formula, system, functional, remark, result
a Ge dangling bond (backed by three Si) near the interface of SiO2 on relaxed Si0.75Ge0.25(001), "0.5 Å into the Si0.75Ge0.25 from interface 2, total charge 0, reaction: Ge• + HF → Ge-F + H", LC-ωPBE, "one path at one site in one model; the released atom ends up bonded, not free; the products have a lower arrangement; not checked against measurements", backward barrier 1.56 eV; reaction energy (negative = exothermic) -0.11 eV
α-cristobalite SiO2(101) at a hydroxyl coverage of 4.9 nm⁻² (one OH per silanol Si), "reaction O-Ta(NMe2)4* + N2H4 → O-Ta(NMe2)3(NHNH2)* + HNMe2 (co-reactant's ligand exchange; following O-H* + Ta(NMe2)5 → O-Ta(NMe2)4* + HNMe2; the grafted Ta is bonded to one O of the surface), 1.63 nm² cell", HSE06-D3(BJ)//r2SCAN+rVV10 with a ωB97M-V cluster correction, r2SCAN+rVV10 missed its lab check on barriers; a barrierless path may exist; a higher saddle may lie on the way; the saddle covers only a later part of the step; the saddle covers only part of the step, reverse activation energy relative to the adsorbed products 0.16 eV